compound	system	method	remark	²⁷Al isotropic hyperfine coupling constant [MHz]	²⁷Al dipolar hyperfine coupling b (A∥ = a_iso + 2b) [MHz]
AlN (aluminum nitride)	Hf_Al-V_Al complex, charge 0, spin 1, about Cs symmetry, nucleus: Al with 4 N at 1.87 to 1.89 Å, 1.87 Å from the atom with the most spin, mean of 2 alike, the higher in isotropic coupling's size of 2 such	r²SCAN on HSE06 geometries	the isotropic part lacks core polarization	-15.3	0.43